Calculated properties

VFeCoAl intermetallic in F-43m, (110) surface, 7.9 Å film / LDA / surface energy 2.65 J/m2